Formula, Symmetry, Method, Remark, Magnetic moment [Bohr magnetons per atom]
rhombohedral SrZrN2, R-3m, r2SCAN+rVV10, -, 0.00
hexagonal Cs3MnTe3, P63/m, PBE, -, 0.57
monoclinic Li4YScSi3, Pm, PBE, -, 0.00
orthorhombic CsBaBr3, Cmcm, HSEsol, -, 0.00
tetragonal Cs2Np3O11, P4mm, r2SCAN, -, 0.00
orthorhombic CuCo2S3, Imm2, r2SCAN, -, 0.00
cubic KBaPb6, Fm-3m, r2SCAN+rVV10, -, 0.00
GePN3, P21, r2SCAN+rVV10, -, 0.00
tetragonal PdPtAu, P4mm, PBE, -, 0.00
trigonal ZnSb2O6, P-31m, r2SCAN+rVV10, -, 0.00
La5Si3, I4/mcm, PBE, -, 0.00
rhombohedral MgZr2N, R-3m, r2SCAN, -, 0.00
hexagonal YNiIr4, P6/mmm, r2SCAN, -, 0.00
monoclinic Cs2PdSbP, P21/m, r2SCAN, -, 0.00
monoclinic (S4Br2)(BBr3)2, C2, r2SCAN+D4, -, 0.00
LuMnFe, P-3m1, r2SCAN, the magnetic order is undecided, 0.00